Calculated properties

crystal  case  theory  remark  result
V_O with added H near the a-SiO₂/a-InGaZnO₄ interface  0.1 Å into the amorphous SiO2 from interface 2  HSE06  one site in one model; the passivant doesn't stay bonded at the defect; its depth differs with its charge  net spin moment (charge state +2) 1 μB; length of the H atom's shortest bond, to O (charge state +2) 0.998 Å; intrinsic atomic orbital (IAO) charge of the H atom (charge state +2) 0.36 e; largest Hirshfeld spin of one atom, on In (charge state +2) 0.48 μB
V_O near the GeO₂/Ge(110) interface  0.6 Å into the amorphous GeO2 from interface 1, at a site bonded to 2 Ge  HSE06  one site in one model  net spin moment (charge state +1) 1 μB; shortest distance across the vacancy, Ge-Ge (charge state +1) 4.17 Å; largest Hirshfeld spin of one atom, on Ge (charge state +1) 0.50 μB
O_i near the HfO₂/SiO₂/Si₀.₇₅Ge₀.₂₅(001) interface (Si₀.₇₅Ge₀.₂₅ strained to Si)  0.9 Å into the amorphous SiO2 from interface 1, the upper (001) face of Si0.75Ge0.25 against SiO2, bonded to 2 Si at charge 0, bonded to 2 Si at charge -2  HSE06  one site in one model; its rebonding leaves an atom further out short of a bond; the defect moves or rebonds away from this site  net spin moment (charge state -1) 1 μB; length of the O atom's shortest bond, to Si (charge state -1) 1.612 Å; intrinsic atomic orbital (IAO) charge of the O atom (charge state -1) -0.92 e; largest Hirshfeld spin of one atom, on Si (charge state -1) 0.40 μB
interstitial C near the interface of nitrided SiO2 on the polar faces of 4H-SiC  5.6 Å into the amorphous SiO2 from interface 2, the C face, (000-1), of 4H-SiC against nitrided SiO2, bonded to 2 O + 1 Si at charge +2, bonded to 1 O + 2 Si at charge -2  HSE06  one site in one model  net spin moment (charge state 0) 0.00 μB; length of the C atom's shortest bond, to O (charge state 0) 1.216 Å; intrinsic atomic orbital (IAO) charge of the C atom (charge state 0) -0.19 e
As dangling bond (backed by two Ga and one In) with S in place of the As near the interface of Al2O3 on In0.5Ga0.5As(110)  0.6 Å into the In0.5Ga0.5As from interface 1, the upper (110) face of In0.5Ga0.5As against Al2O3  HSE06  one site in one model  net spin moment (charge state 0) 0.00 μB; length of the S atom's shortest bond, to Ga (charge state 0) 2.279 Å; intrinsic atomic orbital (IAO) charge of the S atom (charge state 0) -0.38 e
Zn_Hf point defect close to the interface of amorphous HfO₂ on amorphous In₃GaZn₂O₈  1.7 Å into the amorphous HfO2 from interface 2, at a site bonded to 6 O  HSE06  one site in one model  net spin moment (charge state -1) 1 μB; length of the Zn atom's shortest bond, to O (charge state -1) 2.003 Å; intrinsic atomic orbital (IAO) charge of the Zn atom (charge state -1) 1.51 e; largest Hirshfeld spin of one atom, on O (charge state -1) 0.69 μB
one B atom on free-standing monolayer h-BN with a tetravacancy centred on a missing N (the N and its three neighbours) whose 6 edge atoms are O  where it lands  r2SCAN+rVV10  bonds of the sheet break open  net spin moment 1 μB
Sn_Ga point defect close to the interface of amorphous HfO₂ on amorphous InGa₃Zn₂O₈  0.4 Å into the amorphous InGa3Zn2O8 from interface 2, at a site bonded to 4 O  HSE06  one site in one model  net spin moment (charge state 0) 1 μB; length of the Sn atom's shortest bond, to O (charge state 0) 2.041 Å; intrinsic atomic orbital (IAO) charge of the Sn atom (charge state 0) 1.37 e; largest Hirshfeld spin of one atom, on Sn (charge state 0) 0.36 μB